[ωB97M-V//ωB97X-D3(BJ)] the gas-phase dissociation Si(SiH3)F2⁻ → SiF2 + SiH3⁻ (remark: not checked against measurements): dissociation energy at 0 K = 1.65 eV